LaYNi4Sn2 [P-6m2] was studied in DFT-r2SCAN, where its resistivity times mean free path along worst axis equals 17.1 ×10⁻¹⁶ Ω m².
Nb4MoMn [P4/mmm] was studied in DFT-r2SCAN, where its resistivity times mean free path along worst axis equals 16.1 ×10⁻¹⁶ Ω m².
Within DFT-r2SCAN, triclinic Zn$_{7}$Au$_{4}$Mn [P$\bar{1}$, no. 2] is found to have a resistivity times mean free path along worst axis of 22.2 ×10⁻¹⁶ Ω m².
Within DFT-r2SCAN, ScPt12Sn3 [P4/mmm] is found to have a resistivity times mean free path along worst axis of 45.2 ×10⁻¹⁶ Ω m².
Rb3Pb2CeS6 [C2/m, no. 12] was studied in r2SCAN+rVV10, where its resistivity times mean free path along worst axis equals 891 ×10⁻¹⁶ Ω m².
orthorhombic Al$_{2}$GaY [Cmcm, no. 63] was studied in DFT-r2SCAN, where its resistivity times mean free path along worst axis equals 16.8 ×10⁻¹⁶ Ω m².
Within DFT-r2SCAN, tetragonal Fe$_{5}$WTi$_{2}$B$_{2}$ [P4/mbm, no. 127] is found to have a resistivity times mean free path along worst axis of 181 ×10⁻¹⁶ Ω m².
Within DFT-r2SCAN, orthorhombic Al$_{4}$Rh$_{2}$Sc$_{5}$ [Pbam, no. 55] is found to have a resistivity times mean free path along worst axis of 34.9 ×10⁻¹⁶ Ω m².
Within DFT-r2SCAN, rhombohedral Mn$_{3}$N$_{2}$ [R$\bar{3}$c, no. 167] is found to have a resistivity times mean free path along worst axis of 39.1 ×10⁻¹⁶ Ω m².
Within DFT-r2SCAN, tetragonal Zn$_{8}$Fe [I4/mmm, no. 139] is found to have a resistivity times mean free path along worst axis of 16.5 ×10⁻¹⁶ Ω m².
Within DFT-r2SCAN, orthorhombic AuRu$_{2}$Sc$_{8}$ [Imm2, no. 44] is found to have a resistivity times mean free path along worst axis of 72.7 ×10⁻¹⁶ Ω m².
rhombohedral IrCo$_{3}$Hf$_{2}$ [R$\bar{3}$m, no. 166] was studied in DFT-r2SCAN, where its resistivity times mean free path along worst axis equals 23.0 ×10⁻¹⁶ Ω m² and its spin polarisation of current equals 30 %.
tetragonal Ga$_{4}$CuPt$_{3}$Y$_{2}$ [P$\bar{4}$m2, no. 115] was studied in DFT-r2SCAN, where its resistivity times mean free path along worst axis equals 34.1 ×10⁻¹⁶ Ω m².
Within DFT-r2SCAN, orthorhombic CuPt$_{2}$Hf [Pmmn, no. 59] is found to have a resistivity times mean free path along worst axis of 21.8 ×10⁻¹⁶ Ω m².
Within DFT-r2SCAN, tetragonal ZnY$_{4}$S$_{3}$ [I4/mmm, no. 139] is found to have a resistivity times mean free path along worst axis of 42.7 ×10⁻¹⁶ Ω m².
Within DFT-r2SCAN, tetragonal Al$_{4}$ZnSc$_{5}$ [P4/mmm, no. 123] is found to have a resistivity times mean free path along worst axis of 50.0 ×10⁻¹⁶ Ω m².
trigonal Ni$_{2}$ScLaSi$_{2}$ [P$\bar{3}$m1, no. 164] was studied in DFT-r2SCAN, where its resistivity times mean free path along worst axis equals 19.0 ×10⁻¹⁶ Ω m².
Tl-1201 (CuBa$_{2}$TlO$_{5}$) was studied in DFT-r2SCAN, where its resistivity times mean free path along worst axis equals 162 ×10⁻¹⁶ Ω m² and its spin polarisation of current equals -42 %.
hexagonal Al$_{2}$Zn$_{3}$Pd$_{3}$ [P$\bar{6}$2m, no. 189] was studied in DFT-r2SCAN, where its resistivity times mean free path along worst axis equals 15.7 ×10⁻¹⁶ Ω m².
hexagonal Ir$_{2}$YBa$_{3}$O$_{9}$ [P6$_{3}$/mmc, no. 194] was studied in DFT-r2SCAN, where its resistivity times mean free path along worst axis equals 121 ×10⁻¹⁶ Ω m² and its spin polarisation of current equals -52 %.
Within DFT-r2SCAN, CrNi4 [I4/m] is found to have a resistivity times mean free path along worst axis of 10.5 ×10⁻¹⁶ Ω m².
Within DFT-r2SCAN, orthorhombic AuRhTi [Cmcm, no. 63] is found to have a resistivity times mean free path along worst axis of 18.6 ×10⁻¹⁶ Ω m².
MoRh5 [Cmmm] was studied in DFT-r2SCAN, where its resistivity times mean free path along worst axis equals 11.1 ×10⁻¹⁶ Ω m².
Within DFT-r2SCAN, monoclinic AlIrTi$_{4}$ [C2/m, no. 12] is found to have a resistivity times mean free path along worst axis of 27.3 ×10⁻¹⁶ Ω m².